First-principles data

L12 PdPt3
functional: GGA-PBE
mass per unit volume: 18.53 g/cm3
average distance from each atom to its closest neighbor: 2.798 angstrom
unit-cell parameter a: 3.957 angstrom
Pd–neighbour distance averaged over the 12 closest atoms: 2.798 angstrom
Pt–neighbour distance averaged over the 12 closest atoms: 2.798 angstrom